Calculated properties

trigonal NaLiNi$_4$O$_6$ [P$\bar{3}$m1] / GGA-PBE / enthalpy of formation: -1.01 eV/atom
orthorhombic Sn$_2$BiNbO$_6$ [Pmm2] / MACE-MPA-0 (machine-learned potential) / enthalpy of formation: -1.75 eV/atom
cubic Na$_3$CaBiSe$_4$ [P$\bar{4}$3m] / rSCAN (remark: doubtful: it includes the strain energy of another functional's geometry) / enthalpy of formation: -0.99 eV/atom
trigonal TiMoN [P3m1] / SevenNet-l3i5 (machine-learned potential) / enthalpy of formation: -0.86 eV/atom
Hg2PbSe2Te [Immm] / WC / enthalpy of formation: -0.29 eV/atom
orthorhombic TiSiO$_4$ [F222] / GGA-PBEsol / enthalpy of formation: -2.83 eV/atom
orthorhombic Sn$_2$CSe$_6$ [C222] / DFT-LDA (remark: doubtful: it relaxed to a cell whose proportions differ from the given one's by over 8%) / enthalpy of formation: 0.43 eV/atom
orthorhombic LuVCd [Fmm2] / GGA-PBE (remark: doubtful: it includes the strain energy of another functional's geometry) / enthalpy of formation: 0.13 eV/atom
In5GaN6 [P31m] / r²SCAN / enthalpy of formation: -0.18 eV/atom
hexagonal Sn$_2$CGe [P6$_3$mc] / LAK (remark: doubtful: it includes the strain energy of another functional's geometry) / enthalpy of formation: 0.70 eV/atom
WO3 [P21/c] / revPBE (remark: doubtful: it includes the strain energy of another functional's geometry) / enthalpy of formation: -2.03 eV/atom; vs observed: WO3 (yellow, P21/c): formation enthalpy = -840 kJ/mol, or -2.18 eV/atom (298 K)
orthorhombic HfNbN$_2$ [Imma] / MACE-MPA-0 (machine-learned potential) / enthalpy of formation: -1.40 eV/atom
AgBiPI [R3m] / PET-OMat-S (machine-learned potential) / enthalpy of formation: -0.07 eV/atom
rhombohedral CrGa$_3$Al$_2$ [R$\bar{3}$c] / GGA-PBE / enthalpy of formation: -0.02 eV/atom
tetragonal PbCdSe$_2$ [P4mm] / rev-vdW-DF2 / enthalpy of formation: -0.31 eV/atom
monoclinic Sn$_2$SiGeS$_4$Se$_4$ [C2] / GGA-PBEsol / enthalpy of formation: -0.36 eV/atom